First-principles data

Within r2SCAN with spin–orbit coupling, C10H12AgN5O3 (space group C2/c) is found to have a valence spin splitting of 0.00 meV, a valence spin splitting coefficient α of 0.00 eV Å, a conduction spin splitting of 0.00 meV and a conduction spin splitting coefficient α of 0.00 eV Å. Within r2SCAN with spin–orbit coupling, WMoTe2Se2 (space group P-6m2) is found to have a valence spin splitting of 450 meV and a conduction spin splitting of 17 meV. LiAlCl4 (space group P2_1/c) was studied in r2SCAN with spin–orbit coupling, where its valence spin splitting equals 0.00 meV, its valence spin splitting coefficient α equals 0.00 eV Å, its conduction spin splitting equals 0.00 meV and its conduction spin splitting coefficient α equals 0.00 eV Å. Within r2SCAN with spin–orbit coupling, ScSAt (space group Pmmn) is found to have a valence spin splitting of 0.00 meV, a valence spin splitting coefficient α of 0.00 eV Å, a conduction spin splitting of 0.00 meV and a conduction spin splitting coefficient α of 0.00 eV Å. NaLi3SiO4 (space group I4_1/a) was studied in r2SCAN with spin–orbit coupling, where its valence spin splitting equals 0.00 meV, its valence spin splitting coefficient α equals 0.00 eV Å, its conduction spin splitting equals 0.00 meV and its conduction spin splitting coefficient α equals 0.00 eV Å. Within r2SCAN with spin–orbit coupling, Rb2ZrAs2 (space group Ibam) is found to have a valence spin splitting of 0.00 meV, a valence spin splitting coefficient α of 0.00 eV Å, a conduction spin splitting of 0.00 meV and a conduction spin splitting coefficient α of 0.00 eV Å. Within r2SCAN with spin–orbit coupling, Cs2KNaTe2 (space group Ibam) is found to have a valence spin splitting of 0.00 meV, a valence spin splitting coefficient α of 0.00 eV Å, a conduction spin splitting of 0.00 meV and a conduction spin splitting coefficient α of 0.00 eV Å. Within r2SCAN with spin–orbit coupling, C8H20Ga2O2 (space group P-1) is found to have a valence spin splitting of 0.00 meV, a valence spin splitting coefficient α of 0.00 eV Å, a conduction spin splitting of 0.00 meV and a conduction spin splitting coefficient α of 0.00 eV Å. C2H10CrN2O4 (space group P212121) was studied in r2SCAN with spin–orbit coupling, where its valence spin splitting equals 0.00 meV and its conduction spin splitting equals 2 meV. AgBi2CuO2Se2 (space group P-4m2) was studied in r2SCAN with spin–orbit coupling, where its valence spin splitting equals 7 meV and its conduction spin splitting equals 0.00 meV. Within r2SCAN with spin–orbit coupling, LuWO4Cl (space group C2/m) is found to have a valence spin splitting of 0.00 meV, a valence spin splitting coefficient α of 0.00 eV Å, a conduction spin splitting of 0.00 meV and a conduction spin splitting coefficient α of 0.00 eV Å. Within r2SCAN with spin–orbit coupling, Sr2BiScO6 (space group R-3) is found to have a valence spin splitting of 0.00 meV, a valence spin splitting coefficient α of 0.00 eV Å, a conduction spin splitting of 0.00 meV and a conduction spin splitting coefficient α of 0.00 eV Å. Within r2SCAN with spin–orbit coupling, C6H8Cl2N2Pt (space group P2/c) is found to have a valence spin splitting of 0.00 meV, a valence spin splitting coefficient α of 0.00 eV Å, a conduction spin splitting of 0.00 meV and a conduction spin splitting coefficient α of 0.00 eV Å. Within r2SCAN with spin–orbit coupling, K2LiBS3 (space group C2) is found to have a valence spin splitting of 0.00 meV and a conduction spin splitting of 0.00 meV. C12H7Cl2NO6 (space group Pc) was studied in r2SCAN with spin–orbit coupling, where its valence spin splitting equals 0.00 meV and its conduction spin splitting equals 0.00 meV. Within r2SCAN with spin–orbit coupling, CdScO(AsO4) (space group C2/c) is found to have a valence spin splitting of 0.00 meV, a valence spin splitting coefficient α of 0.00 eV Å, a conduction spin splitting of 0.00 meV and a conduction spin splitting coefficient α of 0.00 eV Å.